DFT results

Crystal; Space group; System; Method; Remark; Result
TiNb2Mn3 intermetallic; P4/mmm; +0.5% uniaxial deformation along [100]; r2SCAN meta-GGA; -; atomic volume 13.9 Å^3/atom
KGaGeSe4; I-4; -; DFT (PBEsol); -; "elastic modulus C44 8.69 GPa; highest zone-center phonon frequency of the computed cell 271.5 1/cm; ν_H 0.266; longitudinal sound velocity v_l (polycrystalline) 2.800 km/s; v_t (polycrystal) 1.581 km/s; θ_D^el 170.1 K"
Ba2AgAs (barium silver arsenide); R-3m; -; DFT (PBEsol); -; "direction-averaged hole mass m_h (harmonic mean) 1.394 m_e; G_VRH 11.80 GPa; Young's modulus E in the Hill approximation 30.23 GPa; elastic modulus C11 43.37 GPa; elastic modulus C12 14.24 GPa"
MgLaCuGa intermetallic; F-43m; -; MS-B86bl; -; atomic volume 21.4 Å^3/atom
HfTi2O (hafnium titanium oxide); Cmmm; -; r2SCAN meta-GGA; -; "cell length a 4.628 Å; unit-cell edge length b 8.334 Å; lattice constant c 3.007 Å; theoretical density 8.309 g/cm3; avg. NN distance r_NN 2.139 Å"
In2Al2PAs3; P-4m2; +2% (110) biaxial strain; r2SCAN meta-GGA; without LO-TO splitting; maximum zone-center phonon frequency (no LO-TO splitting) 371 1/cm
GaAsSSe3; P1; -; DFT-LDA; doubtful: it relaxed to a cell whose proportions differ from the given one's by over 8%; formation energy from the elements -0.20 eV atom⁻¹
In4NAs2P; R3m; -; PET-OMat-S (machine-learned potential); -; formation energy from the elements -0.02 eV atom⁻¹